amorphous Al0.9Sc0.1O0.91N0.39 on 4H-SiC; r²SCAN (remark: a learned potential made the glass); density ρ of the insulating film: 2.99 g/cm³; insulator ε∞: 3.32
a-Al0.6Ho0.4O1.5/GaN insulator-semiconductor interface; r²SCAN (remark: a learned potential made the glass); density ρ of the insulating film: 5.56 g/cm³; insulator ε∞: 3.14
amorphous Ca0.8B0.2O1.1 on GaN; r²SCAN (remark: a learned potential made the glass); density ρ of the insulating film: 2.74 g/cm³; insulator ε∞: 2.97
a-SiO1.71N0.19/GaN insulator-semiconductor interface; r²SCAN (remark: a learned potential made the glass); density ρ of the insulating film: 2.29 g/cm³; insulator ε∞: 2.27
amorphous Hf0.6Ti0.4O2 on 4H-SiC; r²SCAN (remark: a learned potential made the glass); density ρ of the insulating film: 6.73 g/cm³; insulator ε∞: 4.37
a-B0.7Si0.3O1.65/4H-SiC insulator-semiconductor interface; r²SCAN (remark: a learned potential made the glass); density ρ of the insulating film: 1.84 g/cm³; insulator ε∞: 2.04